When the fcc Ir(111)/S (12.1 atoms/nm²)/fcc Ir(111) interface (listed from the bottom up, close-packed rows parallel, the two leads aligned) is calculated with r2SCAN meta-GGA (remark: an idealized interface), the net Bader charge per area of the S is -3.1 e/nm². When the fcc Rh(111) / 12.4 S atoms per nm² / fcc Rh(111) junction (listed from the bottom up, close-packed rows parallel, the two leads twinned) is calculated with r2SCAN meta-GGA (remark: an idealized interface; a lower structure may exist), the net Bader charge per area of the S is -4.4 e/nm².